| Crystal | Space group | Case | Functional | Remark | Result |
|---|---|---|---|---|---|
| HfTi2Ni2Pd2As4 | Pm | negative charge carriers (e⁻) | r2SCAN with spin–orbit coupling | The undoped crystal's own electrons and holes change the coefficient by 10 μV/K or more up to 10²¹ per cm³ at 300 K, up to 10²¹ at 600 K and up to 10²¹ at 900 K, and the second set's often at heavier doping and lower temperature too. Those values, of which some even have their sign reversed, hang on the overlap, and on giving electrons and holes the same relaxation time. r2SCAN can close a real gap. HSE06 gives these bands no gap | peak thermoelectric power factor per relaxation time at 300 K 9.2 ×10¹⁰ W/(m K² s); peak thermoelectric power factor per relaxation time at 600 K 7.4 ×10¹⁰ W/(m K² s); peak thermoelectric power factor per relaxation time at 900 K 2.3 ×10¹⁰ W/(m K² s) |
| Sc3AsTe3 | P21/m | holes | r2SCAN with spin–orbit coupling | The undoped crystal's own electrons and holes change the coefficient by 10 μV/K or more up to 10²⁰ per cm³ at 300 K, up to 10²¹ at 600 K and up to 10²¹ at 900 K, and the second set's often at heavier doping and lower temperature too. Those values, of which some even have their sign reversed, hang on the overlap, and on giving electrons and holes the same relaxation time. r2SCAN can close a real gap | peak thermoelectric power factor per relaxation time at 300 K 1.1 ×10¹⁰ W/(m K² s); peak thermoelectric power factor per relaxation time at 600 K 1.3 ×10¹⁰ W/(m K² s); peak thermoelectric power factor per relaxation time at 900 K 0.94 ×10¹⁰ W/(m K² s) |
| Ag3SbSe4 | I-42m | holes | r2SCAN with spin–orbit coupling | The undoped crystal's own electrons and holes change the coefficient by 10 μV/K or more up to 10¹⁹ per cm³ at 300 K, up to 10²⁰ at 600 K and up to 10²⁰ at 900 K, and the second set's often at heavier doping and lower temperature too. Those values, of which some even have their sign reversed, hang on the gap, and on giving electrons and holes the same relaxation time. r2SCAN can close a real gap. HSE06 gives these bands a gap of 0.45 eV | max. power factor/τ (Seebeck magnitude ≥ 100 μV/K, T = 300 K) 14 ×10¹⁰ W/(m K² s) |
| BaZn(CO3)F2 | P63/m | negative charge carriers (e⁻) | r2SCAN with spin–orbit coupling | - | max. power factor/τ (Seebeck magnitude ≥ 100 μV/K, T = 600 K) 8.6 ×10¹⁰ W/(m K² s); max. power factor/τ (Seebeck magnitude ≥ 100 μV/K, T = 900 K) 17 ×10¹⁰ W/(m K² s) |
| BaSO4 | Pnma | electrons | r2SCAN with spin–orbit coupling | - | peak thermoelectric power factor per relaxation time at 300 K 4.6 ×10¹⁰ W/(m K² s); peak thermoelectric power factor per relaxation time at 600 K 10 ×10¹⁰ W/(m K² s); peak thermoelectric power factor per relaxation time at 900 K 18 ×10¹⁰ W/(m K² s) |
| Mg2HgTe3 | Cc | negative charge carriers (e⁻) | r2SCAN with spin–orbit coupling | - | max. power factor/τ (Seebeck magnitude ≥ 100 μV/K, T = 300 K) 1.6 ×10¹⁰ W/(m K² s); max. power factor/τ (Seebeck magnitude ≥ 100 μV/K, T = 600 K) 5.6 ×10¹⁰ W/(m K² s) |
| Zn2Si2As3P | C2 | negative charge carriers (e⁻) | r2SCAN with spin–orbit coupling | - | max. power factor/τ (Seebeck magnitude ≥ 100 μV/K, T = 600 K) 31 ×10¹⁰ W/(m K² s) |
| LaGaF6 | Fm-3m | electrons | r2SCAN with spin–orbit coupling | The electrons are so heavy that they may hop rather than move in bands, which the calculation assumes | peak thermoelectric power factor per relaxation time at 300 K 0.24 ×10¹⁰ W/(m K² s); peak thermoelectric power factor per relaxation time at 600 K 0.24 ×10¹⁰ W/(m K² s); peak thermoelectric power factor per relaxation time at 900 K 0.35 ×10¹⁰ W/(m K² s) |